Cu₂HgSnSe₃S (Cm) was studied in r2SCAN, where its formation energy equals -0.35 eV per atom.
Fe₆Ga₂B (P6̄2m) was studied in r2SCAN, where its formation energy equals -0.15 eV per atom.
Within PET-MAD-S 1.6 (machine-learned potential), HfRh2Al5 (I4/mmm) is found to have a formation energy of -0.77 eV per atom.
Sr₆Zn₅Al (Cmmm) was studied in HSE06 (remark: doubtful: it includes the strain energy of another functional's geometry), where its formation energy equals -0.13 eV per atom.
Within vdW-DF-cx, HgZn4S3Se2 (Imm2) is found to have a formation energy of -0.67 eV per atom.
Within r2SCAN, Cu4LaSb3O4S2Se2 (I4mm) is found to have a formation energy of -1.11 eV per atom.
Ti₂WGa₂ (P4/mbm) was studied in TPSS (remark: doubtful: it includes the strain energy of another functional's geometry), where its formation energy equals -0.34 eV per atom.
BaHAt (P4/nmm) was studied in PET-MAD-S 1.6 (machine-learned potential), where its formation energy equals -1.37 eV per atom.
Within r2SCAN+SOC, LuPo (Fm-3m) (remark: doubtful: it includes the strain energy of another functional's geometry) is found to have a formation energy of -0.68 eV per atom.
Within PBEsol, Ti4Nb4Rh (I4/mmm) is found to have a formation energy of -0.19 eV per atom.
Within r2SCAN, Zr2PtPdGa2 (P-6m2) is found to have a formation energy of -0.88 eV per atom.
LiSr₄Ta₂NbO₁₂ (I4/mmm) was studied in vdW-DF-C09 (remark: doubtful: it includes the strain energy of another functional's geometry), where its formation energy equals -3.26 eV per atom.
Ni₂Co₃RuSi₄ (P2/m) was studied in r2SCAN, where its formation energy equals -0.35 eV per atom.
Within PBEsol, RhAl₄Ge (I4₁/amd) is found to have a formation energy of -0.42 eV per atom.
Within r2SCAN-L, Ba2Ca7 (P-31m) (remark: doubtful: it includes the strain energy of another functional's geometry) is found to have a formation energy of 0.04 eV per atom.
Within LDA, ordered CdS₀.₂Te₀.₆Se₀.₂ (Pm) (remark: doubtful: it includes the strain energy of another functional's geometry) is found to have a formation energy of -0.39 eV per atom.
Within r2SCAN+SOC, Zr₂NbSe₆ (C2/m) (remark: doubtful: it includes the strain energy of another functional's geometry) is found to have a formation energy of -1.33 eV per atom.
Mg2ZnN2 (C2/m) was studied in r2SCAN+D3(BJ)-ATM, where its formation energy equals -0.63 eV per atom.
Pt₃Cu₄Al (R3m) was studied in PET-OMAD-S (machine-learned potential), where its formation energy equals -0.11 eV per atom.
Within LDA, In₆NSb₂PAs₂ (Cm) (remark: doubtful: it includes the strain energy of another functional's geometry) is found to have a formation energy of -0.07 eV per atom.
ordered Sc₀.₂₅In₀.₂₅Al₀.₅N (C2/m) was studied in TM (remark: doubtful: it includes the strain energy of another functional's geometry), where its formation energy equals -1.04 eV per atom.
SrScCuTe₃ (P2₁/m) was studied in PBEsol, where its formation energy equals -1.12 eV per atom.
Al2VO5 (Cmcm) was studied in r2SCAN, where its formation energy equals -3.01 eV per atom.
Ti₄SiC₂S (P6̄m2) was studied in HSE06 (remark: doubtful: it includes the strain energy of another functional's geometry), where its formation energy equals -1.16 eV per atom.